Pt3Cu2B (P4332), (110) surface, slab: large / r²SCAN / ΔE_H2O* (r2SCAN) -0.61 eV / ΔE_NH3* (r2SCAN) -0.99 eV / adsorption energy of H2O relative to that of NH3 at the r²SCAN level 0.39 eV
monoclinic RhIr3Ge4 (Pm), (011) face, slab: large / r²SCAN / ΔE_H2O* (r2SCAN) -0.39 eV / ΔE_NH3* (r2SCAN) -0.74 eV / adsorption energy of H2O relative to that of NH3 at the r²SCAN level 0.35 eV